Ti_{Fe} in rhombohedral FeLa2LiO6 in R-3 (substitution level 1/4) was studied in EV93 (remark: not the ground state; doubtful), where its net magnetic moment of the simulation cell (spin only) equals 9.934 μ_B.
Within PBEsol, Fe_{Ru} (next to 7 Al and 1 Mo) in orthorhombic Al5Ru6Mo in Immm (substitution level 1/12) (remark: doubtful: it relaxed to a cell whose proportions differ from the given one's by over 8%) is found to have a D(E) averaged from about 0.4 eV below to about 0.4 eV above EF of 0.588 states/eV per atom.
the (110) orthorhombic SnLi2K2Te4 surface in Fmm2 (t_film = 13.0 Å) was studied in HSE06, where its theoretical Eg (direct) equals 2.033 eV.
A film, in (10-11) orientation, of SnV (t ≈ 8 Å, outermost Sn atoms replaced with Pb) was studied in PBEsol, where its D(E) averaged from about 0.2 eV below to about 0.2 eV above EF equals 0.914 states/eV per atom, its DOS spin polarization near EF equals 4.31 % and its maximum spin magnetic moment on a single atom equals 0.318 μ_B.